First-principles data

Calculations on one N atom replacing one O atom in amorphous Ga-Zn oxide (Ga:Zn atomic ratio 1:1) (on a host O site, original nearest neighbours Ga (1.86 Å), Ga (1.87 Å) and Zn (1.93 Å)) with HISS (remark: a learned potential made the glass; not checked against measurements, and a related check on crystals missed; one site in one model) yield a reaction energy for filling the oxygen vacancy with ½N₂ (charge state 0 → -1, Fermi level at the CBM, negative if favorable) of -0.38 eV and a reaction energy for filling the oxygen vacancy with ½N₂ (charge state +2 → -1, Fermi level at the CBM, negative if favorable) of -2.28 eV.